Computed values

PBEsol predicts that Li₈HfO₆ [R3̄] (+1.2% biaxial strain in the (11-20) plane) has an energy relative to the unstrained cell of 1.466 meV/atom and a mean in-plane stress, positive in tension of 2.377 GPa. rigid-ion Morse (force field) gives MgZn₂O₃ [Cm] (+1.6% biaxial strain in the (001) plane, other dimensions held) an energy relative to the unstrained cell of 5.912 meV/atom and a mean in-plane stress, positive in tension of 4.831 GPa. PET-OMAD-S (machine-learned potential) predicts that ScHfMo₂Ga₂ [Amm2] (+3% uniaxial strain along [010], other dimensions held) has an energy relative to the unstrained cell of 9.646 meV/atom and a uniaxial stress, positive in tension of 5.849 GPa. PBEsol gives CdZnO2 [Cm] (+1.12% shear strain between [010] and [100]) an energy relative to the unstrained cell of 0.058 meV/atom and a shear stress of 0.248 GPa. PET-OMat-S (machine-learned potential) predicts that Mn2FePtZn4 [Pmmm] (+2% uniaxial strain along [100]) has an energy relative to the unstrained cell of 2.292 meV/atom and a uniaxial stress, positive in tension of 2.498 GPa. rigid-ion Morse (force field) gives Mg₂ZnO₃ [P3̄m1] (-0.8% uniaxial strain along [1-100]) an energy relative to the unstrained cell of 0.505 meV/atom and a uniaxial stress, positive in tension of -2.160 GPa. PBEsol predicts that thiospinel nickel cobalt sulfide (-3.6% biaxial strain in the (110) plane) (remark: doubtful) has an energy relative to the unstrained cell of 30.59 meV/atom. CHGNet 0.3.0 (machine-learned potential) predicts that CoAuIn₄ [R3̄m] (+2.4% biaxial strain in the (10-10) plane) (remark: doubtful: it relaxed to a cell whose proportions differ from the given one's by over 8%) has an energy relative to the unstrained cell of 1.636 meV/atom and a mean in-plane stress, positive in tension of 0.538 GPa. LAK gives NaLaZr2O6 [I-42m] (+2% biaxial strain in the (001) plane) an energy relative to the unstrained cell of 8.803 meV/atom and a mean in-plane stress, positive in tension of 5.194 GPa. PBEsol predicts that ScYAl₂N₄ [P2/m] (-4.5% biaxial strain in the (010) plane) has an energy relative to the unstrained cell of 68.18 meV/atom and a mean in-plane stress, positive in tension of -24.22 GPa. rigid-ion Morse (force field) predicts that magnesium orthogermanate [P3̄m1] (+1% biaxial strain in the (0001) plane, other dimensions held) has an energy relative to the unstrained cell of 1.555 meV/atom and a mean in-plane stress, positive in tension of 2.114 GPa. EAM (force field) gives CoNi6Cu [P4/mmm] (-1.6% uniaxial strain along [001]) an energy relative to the unstrained cell of 1.108 meV/atom and a uniaxial stress, positive in tension of -1.956 GPa. CHGNet 0.3.0 (machine-learned potential) gives LaBiAl₂O₆ [I4̄2m] (+1.5% biaxial strain in the (001) plane) an energy relative to the unstrained cell of 3.871 meV/atom and a mean in-plane stress, positive in tension of 3.581 GPa. LDA gives ilmenite cadmium titanate [R3̄] (-1% biaxial strain in the (0001) plane) an energy relative to the unstrained cell of 2.588 meV/atom and a mean in-plane stress, positive in tension of -3.647 GPa. PBEsol predicts that rock-salt SrO [Fm-3m] (+2% uniaxial strain along [001], other dimensions held) has an energy relative to the unstrained cell of 3.355 meV/atom and a uniaxial stress, positive in tension of 3.252 GPa. SevenNet-l3i5 (machine-learned potential) gives Zn₇S₂Se₅ [R3m] (+0.75% uniaxial strain along [0001]) an energy relative to the unstrained cell of 0.342 meV/atom and a uniaxial stress, positive in tension of 0.649 GPa. PBE predicts that Ag₄VO₄ [I4̄] (+1% biaxial strain in the (100) plane) has an energy relative to the unstrained cell of 0.681 meV/atom and a mean in-plane stress, positive in tension of 0.729 GPa. Stillinger-Weber (force field) gives CdZn₃S₂Te₂ [Cmm2] (+1.5% uniaxial strain along [001]) an energy relative to the unstrained cell of 1.034 meV/atom and a uniaxial stress, positive in tension of 0.873 GPa. LDA gives ordered Ge₀.₂₅Si₀.₇₅ [R3m] (+1.5% biaxial strain in the (0001) plane) an energy relative to the unstrained cell of 5.974 meV/atom and a mean in-plane stress, positive in tension of 3.104 GPa. PET-MAD-S 1.6 (machine-learned potential) predicts that ordered Sn₀.₂₅Si₀.₇₅O₂ [Pmm2] (-1% uniaxial strain along [001]) has an energy relative to the unstrained cell of 1.516 meV/atom and a uniaxial stress, positive in tension of -5.462 GPa. PBE gives MgCdCo₄O₈ [F4̄3m] (+1.5% biaxial strain in the (110) plane, other dimensions held) an energy relative to the unstrained cell of 5.535 meV/atom and a mean in-plane stress, positive in tension of 5.968 GPa. PET-MAD-S 1.6 (machine-learned potential) predicts that a two-dimensional structure of CdSeMoO₆ (+3% biaxial strain in its plane) has an energy relative to the unstrained cell of 10.54 meV/atom and a mean in-plane stress, positive in tension of 3.592 N/m. PET-OMAD-S (machine-learned potential) gives aluminum tantalate [Cmmm] (+2% biaxial strain in the (100) plane, other dimensions held) an energy relative to the unstrained cell of 14.60 meV/atom and a mean in-plane stress, positive in tension of 10.78 GPa. SevenNet-0 (machine-learned potential) predicts that MgBeO₂ [P3m1] (+1.5% uniaxial strain along [1-100]) has an energy relative to the unstrained cell of 0.752 meV/atom and a uniaxial stress, positive in tension of 1.554 GPa. PET-OMAD-S (machine-learned potential) gives willemite-II Si3N4 [I-43d] (+2% biaxial strain in the (001) plane, other dimensions held) an energy relative to the unstrained cell of 13.10 meV/atom and a mean in-plane stress, positive in tension of 10.54 GPa. PBE0 predicts that Mg₂TiSiO₆ [R3] (+2% uniaxial strain along [0001]) (remark: doubtful: it includes the strain energy of another functional's geometry) has an energy relative to the unstrained cell of 6.844 meV/atom. PBEsol predicts that ordered Mg₀.₂₅Zn₀.₇₅S [P3m1] (+3% biaxial strain in the (0001) plane, other dimensions held) has an energy relative to the unstrained cell of 16.98 meV/atom and a mean in-plane stress, positive in tension of 4.433 GPa. PBEsol gives InGa₂AlO₆ [R3] (+1.5% uniaxial strain along [1-100]) an energy relative to the unstrained cell of 1.713 meV/atom and a uniaxial stress, positive in tension of 3.747 GPa. SevenNet-0 (machine-learned potential) gives CuAlCr₄S₈ [F4̄3m] (+2% uniaxial strain along [111], other dimensions held) an energy relative to the unstrained cell of 2.992 meV/atom and a uniaxial stress, positive in tension of 2.705 GPa. MACE-MPA-0 (machine-learned potential) predicts that ordered Ge₀.₁₂₅Si₀.₈₇₅ [C2/m] (-1.5% biaxial strain in the (010) plane) has an energy relative to the unstrained cell of 5.147 meV/atom and a mean in-plane stress, positive in tension of -2.719 GPa. MACE-MPA-0 (machine-learned potential) predicts that ordered Sc₀.₅In₀.₅N [Pmn2₁] (+2.4% uniaxial strain along [001], other dimensions held) has an energy relative to the unstrained cell of 4.435 meV/atom and a uniaxial stress, positive in tension of 3.812 GPa. GFN1-xTB (tight binding) predicts that Ti₆CN₅ [P2/m] (+1.6% biaxial strain in the (001) plane) has an energy relative to the unstrained cell of 6.614 meV/atom and a mean in-plane stress, positive in tension of 6.168 GPa.